First-principles data

A Zr atom (bonded to 4 Cl, and to O and Ir of the surface) of intact adsorbed ZrCl4 on Ir(111)-(2×2) with 0.25 ML of O in fcc sites (coverage 0.98 per nm²) was studied in RPBE ΔSCF on r2SCAN+rVV10 geometries (remark: not checked against measurements; less sure for a transition metal in a compound), where its core-level Zr 3d5/2 binding-energy shift (relative to Zr bonded to 4 Cl in gaseous ZrCl4, after adding the adsorbate-free surface's work function) equals -2.68 eV.
Within PBEsol + defect scattering theory, a Hf interstitial (Hf_i) in cubic CoSi2 (cobalt silicide) (Fm-3m) (remark: not checked against measurements) is found to have a residual resistivity in the dilute limit of 6.03 μΩ cm per at.%.
Al(CH3)3* + ScCl3* -> Al(CH3)3Cl* + ScCl2* on Al/Sc-terminated Al3Sc (111) was studied in r2SCAN+rVV10//rev-vdW-DF2 (remark: this method puts whole depositions too far uphill; an adsorbate has partly split), where its reaction energy (each species adsorbed separately) equals 1.12 eV.
A F interstitial (F_i) in cubic Cu (Fm-3m) (under 1 bar of F2, if no compound forms) was studied in PBEsol on rescaled r2SCAN geometries (remark: not checked against measurements), where its log10 of the solubility in F atoms per host atom (100 °C) equals -13.0, its log10 of the solubility in F atoms per host atom (400 °C) equals -8.9 and its log10 of the solubility in F atoms per host atom (800 °C) equals -7.0.
Within ωB97M-V/SMD//B3LYP-D4 with 12 explicit outer waters, the aqueous equilibrium [WO3(OH)]⁻ + C2H4O2 + H2O ⇌ [WO2(C2H3O2)(OH)2(H2O)]⁻ (ligand, in any protonation state: acetate) (remark: not checked against measurements, and ωB97M-V/SMD's mean absolute error on binding constants is 1.8 log units) is found to have a log10 of the equilibrium constant at 25 °C of 3.0 and a standard Gibbs energy of reaction at 25 °C of -17.2 kJ/mol.
Within r2SCAN on r2SCAN+rVV10 geometries, a Br atom (bonded to H, and to Si of the surface) of intact adsorbed HBr on bare (0001)-oriented β-Si3N4 surface (coverage 0.67 per nm²) (remark: the surface is metastable, as it has a lower form; at best metastable, as a reacted form is lower) is found to have a Bader charge of Br (ground state) of -0.07 e, a Bader charge of Br (with the core hole, counting its charge) of 0.37 e and an adsorbate's gain of Bader electrons with the core hole (which overstates the charge transfer) of 0.29.
Within LC-ωPBE-D3(BJ)/SMD//B3LYP-D4 with no outer waters, the aqueous conversion of [Cu(C2O4)(OH)(H2O)2]⁻ (square pyramidal, doublet, ligand bound by 2 carboxyl O) to [Cu(C2O4)(OH)(H2O)]⁻ (square planar, doublet, ligand bound by 2 carboxyl O) (balanced by liquid water; ligand, in any protonation state: oxalate) (remark: not checked against measurements) is found to have a standard Gibbs energy change at 25 °C of -10.8 kJ/mol.
The O–O complex (O_N–O_N) in w-AlN (in its lowest form at each charge) was studied in HSE06 hybrid DFT (remark: not checked against measurements), where its relaxation volume (charge 0) equals 5.2 Å³, its slope of the formation energy with tensile biaxial strain in the (001) plane (charge 0) equals -119 meV/%, its slope of the formation energy with tensile strain under uniaxial stress along [100] (charge 0, minimum over orientations) equals -127 meV/% and its slope of the formation energy with tensile strain under uniaxial stress along [100] (charge 0, maximum over orientations) equals 31 meV/%.
Within PBEsol ΔSCF on r2SCAN+rVV10 geometries, a surface W atom (bonded to 10 W, and to C and Mo of the adsorbate; level with the adsorbate-free surface's top heavy atom; one of 2 alike) beside the adsorbed product of the step Mo(CO)6 → Mo(CO)5* + CO* on clean W(110) surface (coverage 0.88 per nm²) (remark: its lab check passed, but had no case like this; the product may have lower forms) is found to have a core-level W 4f7/2 binding energy (from the Fermi level, calibrated to one measured line) of 31.34 eV and a core-level W 4f7/2 binding-energy shift (relative to the substrate's own line) of -0.05 eV.
a substitutional gallium impurity on a host site 0.7 Å below the stepped (321) face of molybdenum was studied in rev-vdW-DF2, where its height of Ga above the clean surface's top atoms equals -0.46 Å, its displacement of Ga from the lattice site equals 0.30 Å, its distance from Ga to the nearest Mo equals 2.71 Å, its Bader charge of Ga equals -0.17 e and its largest displacement of a host atom equals 0.10 Å.
Within scalar-relativistic r2SCAN, an isolated pair of neutral Zr and Cs atoms (lowest electronic state found, positive if the Cs end is positive) is found to have a dipole moment (1.4 Å apart) of -0.01 D, a dipole moment (1.5 Å apart) of -0.01 D, a dipole moment (1.6 Å apart) of 0.14 D, a dipole moment (1.8 Å apart) of 0.70 D, a dipole moment (2 Å apart) of 1.65 D and a dipole moment (2.2 Å apart) of 2.99 D.
Within HSE06 on r2SCAN+rVV10 geometries, the polar Pca2₁ phase of Hf0.5Zr0.5O2 with 3.12 cat.% Ca and compensating vacancies on 1.56% of O sites ((001) film at -1% biaxial strain, one quasi-random Zr16Hf15CaO63 cell, uniform polarization reversal with the polar and spacer layers swapping roles) is found to have a computed band gap (at the transition state) of 5.44 eV.
Within r2SCAN-D4//ωB97X-D3(BJ), the gas-phase dissociative electron attachment e⁻ + InCl2(NH2) → InCl(NH2) + Cl⁻ (remark: not checked against measurements) is found to have a thermochemical threshold energy at 0 K of 0.19 eV.
Within transition-state theory on CCSD(T)//PBE0-D3(BJ) with Lindemann falloff, the gas-phase reaction SiH3N(CH3)2 → SiHN(CH3)2 + H2 (remark: the same calculation in ωB97M-V missed its lab check on main-group rates) is found to have a log10 of the rate constant in s⁻¹ (300 °C, in 100 Pa of N2) of -10.0.
the CdF2(111) facet (1.50 nm² cell) was studied in r2SCAN+rVV10, where its highest occupied level of the slab (relative to vacuum) equals -8.62 eV and its lowest unoccupied level of the slab (relative to vacuum) equals -4.63 eV.
Within r2SCAN+rVV10, the reaction Si-O + H2O → Si-OH + H-O of one molecule with one Si-O bond in organosilicate glass (SiCOH) with one methyl group to each Si (modelled as Si22C22O33H66) (at one 1.65 Å bond picked for a low transition state and for a low product, with the attacked Si bonded to 3 O and 1 C, and the leaving O to 2 Si at an angle of 128° to the bond, in the product) (remark: the glass is a bond-switching model) is found to have a distance from the attacked Si to the leaving O of 3.66 Å, a distance from the attacked Si to the molecule's O of 1.65 Å, a distance from the molecule's O to the transferred H of 1.79 Å and a distance from the leaving O to the transferred H of 0.98 Å.